With LAK on r2SCAN geometries, we obtain for an O atom (bonded to 1 In and 2 Ga; 2.98 Å from the defect) at an O vacancy with one H 3.9 Å away (charge -1; as H on metal; the missing O was bonded to 1 Ga and 3 Zn; the metals nearest to the vacant site are Ga at 1.6 Å, Zn at 1.6 Å, Ga at 2.0 Å, Ga at 3.2 Å and Ga at 3.3 Å) in amorphous In-Ga-Zn oxide (In:Ga:Zn = 1:3:2) (remark: such values missed their lab check; a learned potential made the glass; it may ionize in a larger cell; metals trap two of the electrons, and in HSE06 such forms are almost never as stable as charge +1) a quadrupole coupling C_Q of ¹⁷O of 4.75 MHz.
With r2SCAN meta-GGA, we obtain for an O atom (neighbours Ga at 1.85 Å (which has 4 O), Ga at 1.92 Å (4 O), In at 2.10 Å (6 O); 2.37 Å from the defect) at interstitial H (charge -1; as H on metal; nearest metals Ga at 1.7 Å, Zn at 1.8 Å, Zn at 2.3 Å, Ga at 2.4 Å and Ga at 3.5 Å) in a-In–Ga–Zn–O with cation ratio In:Ga:Zn = 1:1:2 (remark: such values missed their lab check; a learned potential made the glass; usually not the lowest form at this charge) a quadrupole coupling C_Q of ¹⁷O of 5.26 MHz and a field-gradient asymmetry η of 0.41.
With HSE06 on r2SCAN geometries, we obtain for an O atom (bonded to 4 Zn; 2.76 Å from the defect) at an O vacancy (charge +2; the missing O was bonded to 1 Ga and 3 Zn; nearest metals Zn at 2.3 Å, Zn at 2.8 Å, Zn at 3.3 Å, Zn at 3.3 Å and Zn at 3.6 Å) in amorphous Ga-Zn oxide (Ga:Zn = 1:2) (remark: such values missed their lab check; a learned potential made the glass; includes a lasting rearrangement of the glass) a quadrupole coupling C_Q of ¹⁷O of 2.19 MHz.
With LAK on r2SCAN geometries, we obtain for an O atom (bonded to 1 In, 1 Ga and 2 Zn; 2.75 Å from the defect) at an O vacancy holding one H (charge -1; as H on metal; the missing O was bonded to 1 In, 2 Ga and 1 Zn; nearest metals Ga at 1.8 Å, In at 1.9 Å, Ga at 2.3 Å, Zn at 2.3 Å and Ga at 3.5 Å) in a-In–Ga–Zn–O with cation ratio In:Ga:Zn = 3:2:1 (remark: such values missed their lab check; a learned potential made the glass; metals trap two of the electrons, and in HSE06 such forms are almost never as stable as charge +1) a quadrupole coupling C_Q of ¹⁷O of 2.46 MHz.
Calculations on an O atom (bonded to 4 In; 3.57 Å from the defect) at an O vacancy with one H 2.8 Å away (charge -1; as H on metal; the missing O was bonded to 3 In and 1 Ga; the metals nearest to the vacant site are Ga at 1.4 Å, In at 2.0 Å, In at 2.5 Å, In at 3.6 Å and Ga at 3.9 Å) in a-In–Ga–Zn–O with cation ratio In:Ga:Zn = 3:1:1 with r2SCAN meta-GGA (remark: such values missed their lab check; a learned potential made the glass; metals trap two of the electrons, and in HSE06 such forms are almost never as stable as charge +1) yield a quadrupole coupling C_Q of ¹⁷O of -2.14 MHz and a field-gradient asymmetry η of 0.87.
Calculations on an O atom (bonded to 3 In and 1 Ga at 1.92 to 2.46 Å) in amorphous In-Ga oxide (In:Ga = 2:1) (defect-free, quenched sample 4) with LAK on r2SCAN geometries (remark: such values missed their lab check; a learned potential made the glass) yield a quadrupole coupling C_Q of ¹⁷O of -1.97 MHz.
With r2SCAN with semicore states, we obtain for an O atom (bonded to 4 In at 2.20 to 2.31 Å) in amorphous form of In2O3 (defect-free, quenched sample 6) (remark: such values missed their lab check; a learned potential made the glass) a quadrupole coupling C_Q of ¹⁷O of 1.95 MHz.
Calculations on an O atom (bonded to 2 In and 2 Zn; 3.77 Å from the defect) at an O vacancy (charge +2; the missing O was bonded to 5 Zn; nearest metals Zn at 2.0 Å, Zn at 2.1 Å, Zn at 2.1 Å, Zn at 2.5 Å and Zn at 2.5 Å) in amorphous ternary oxide containing indium and zinc in a mole ratio of 1 to 2 with HSE06 on r2SCAN geometries (remark: such values missed their lab check; a learned potential made the glass; includes a lasting rearrangement of the glass) yield a quadrupole coupling C_Q of ¹⁷O of -2.90 MHz.